[LDA (VWN)] MoVSSe₃ [#156]: density of states N(E) averaged over approximately EF ± 0.2 eV = 0.578 states/eV per atom
[GGA-PBEsol] CoNiCu₃ [#44]: density of states N(E) averaged over approximately EF ± 0.2 eV = 0.759 states/eV per atom, spin polarization near EF = -54.49 %, largest local spin magnetic moment μ_spin = 1.607 Bohr magnetons
[optB88-vdW] ZrTa2Ti3Sn3 [Amm2]: density of states N(E) averaged over approximately EF ± 0.2 eV = 0.708 states/eV per atom
[r2SCAN+SOC] Nb₂CrMn [#225]: density of states N(E) averaged over approximately EF ± 0.2 eV = 0.826 states/eV per atom